Computed values

1. Cu₃Ni₂ (001) surface [#12], d_slab = 5.3 Å: EAM (force field) surface energy 2.86 J/m2
2. GeSb₂Te₄ [#160]: rev-vdW-DF2 V/N 31.2 Å³ per atom
3. ordered Ge₀.₅Si₂.₅N₄ [#6], neutral point defect V_N (site 1 of 8), 28 atoms per supercell: GGA-PBEsol mean radial shift ⟨Δr⟩ of the defect's first neighbours (negative if inward) -0.088 angstrom, largest atomic shift in the host crystal 0.205 angstrom
4. B2 CoFe (110) surface, d_slab = 5.9 Å: GGA-PBEsol electron work function 5.01 eV
5. NiPdFe₂Sb₁₂ [#2]: GGA-PBE cell parameter a 7.964 angstrom, cell length b 7.998 angstrom, unit-cell edge length c 8.001 angstrom
6. beta-Si3N4 [P63/m], (0001) surface, 7.3 Å film: GGA-PBE ionization energy 5.79 eV
7. NbSn2 [Fddd], (010) surface, 9.8 Å film: GGA-PBEsol electron work function 3.99 eV
8. Al₂InP₃ [#156], neutral point defect V_P (next to 1 Al and 3 In), -2.4% biaxial strain in the (0001) plane (cubic {111}), 24-atom supercell, referenced to the pure elements: r2SCAN+D3(BJ)-ATM defect formation enthalpy ΔHf 2.23 eV